Simulation summary

crystal  system  theory  remark  NQCC C_Q for ¹⁷O [MHz]  η (EFG)
amorphous form of InGaZnO4  O atom (bonded to 1 In, 1 Ga and 2 Zn at 1.85 to 2.17 Å), melt-quench model no. 2, without defects  r2SCAN  such values missed their lab check; a learned potential made the glass  -1.94  0.83